Crystal; System; Method; Remark; Ruthenium 3d5/2 core-electron binding energy shift (ΔCEBE) from the same level in the substrate [eV]; Initial-state contribution to the Ru 3d5/2 core-level shift relative to the substrate peak [eV]; Relaxation contribution to the Ru 3d5/2 chemical shift with respect to the substrate peak [eV]
clean RuAl(110) slab; "surface Ru atom (bonded to 6 Al and 4 Ru, and to Cl of the adsorbate; 0.1 Å above the adsorbate-free surface's top heavy atom; one of 2 alike) beside reacted SiCl2 (split into ClSi (on Al and Ru) and Cl (on Al and Ru)), adsorbate coverage of 1.00 per nm²"; r2SCAN ΔSCF on r2SCAN+rVV10 geometries; "its lab check passed, but had no case like this; other products may be lower"; -0.02; 0.11; -0.13